DFT (PBEsol) run on GeRu4Si3 [#123], As replacing Ge, site fraction 1/4 finished: density of states within about 0.4 eV of the Fermi energy = 0.212 states/eV per atom
PBEsol+SOC run on lead(IV) sulfide (PbS2), (010) slab, around 10 Å in thickness finished: E_vac − E_CBM = 3.88 eV